Crystal, Case, Functional, r(Hg–N_amine) [Å], Bond length between mercury and the ligand's alcohol OH [Å], Length of the Hg–O(H) bond [Å]
[Hg(C₂H₇NO)(OH)]+ in aqueous media, "distorted T-shaped, singlet, ligand bound by 1 alcohol OH and 1 amine N, protonated at coordinated alcohol O; ligand, in any protonation state: ethanolamine", B3LYP-D4/C-PCM with no outer waters, 2.103, 2.727, 1.998